When 6-layer WSe2 with AbA BcB CaC AbA BcB AbA stacking (sites lettered from the bottom, anions in capitals) is calculated with HSE06 on r²SCAN+rVV10 geometries (remark: not checked against measurements), the share of the valence band maximum on layer 6 from the bottom is 9 %, the conduction band minimum relative to the vacuum above (at 0.56 of the way from Γ to K) is -3.658 eV, the share of the conduction band minimum on layer 1 from the bottom is 21 %, the share of the conduction band minimum on layer 2 from the bottom is 36 %, the share of the conduction band minimum on layer 3 from the bottom is 27 % and the share of the conduction band minimum on layer 4 from the bottom is 12 %.